{"compound": "rhombohedral Bi2Se3", "space_group": "R-3m", "system": "substitutional carbon on the selenium site (3-fold site), with 4.76% carbon", "method": "mBEEF", "remark": "doubtful: the moment doesn't fit the electron count, so bands are partly filled on this k-mesh", "total magnetic moment per cell [μ_B]": 1.824, "largest local spin magnetic moment μ_spin [μ_B]": 0.471}
{"compound": "Ta3MnSe8", "space_group": "Imm2", "system": "substitutional phosphorus on the selenium site (site 4 of 4), on 1 of 16 sublattice sites", "method": "HSEsol", "remark": "not the ground state", "total magnetic moment per cell [μ_B]": 7.129, "largest local spin magnetic moment μ_spin [μ_B]": 3.607}